Calculated properties

formula  system  functional  remark  result
α-cristobalite SiO2(101) with 4.9 single silanols per nm²  reaction OH* + EtSH → SEt* + H2O (surface group's replacement), 1.63 nm² cell  RPBE//r2SCAN+rVV10  not checked against measurements  adsorption energy before reaction (negative if bound) -0.05 eV; reaction energy (from the separated reactants to the separated products) 0.61 eV; reaction energy (from the separated reactants to the separated products, at the best site found) 0.57 eV; reaction energy (from the separated reactants to the adsorbed products, before desorption) 0.42 eV; desorption energy of the gaseous product 0.19 eV
H-covered Si(111) with one adatom bound to each topmost Si  etch step (*Si)3SiH + CF3(g) → (*Si)3Si• + CHF3(g) (CF3• taking H), 1.15 nm² cell  rev-vdW-DF2//r2SCAN+rVV10  not checked against measurements  adsorption energy before reaction (negative if bound) -0.16 eV; reaction energy (from the separated reactants to the separated products) -1.20 eV; reaction energy (from the separated reactants to the adsorbed products, before desorption) -1.35 eV; desorption energy of the gaseous product 0.15 eV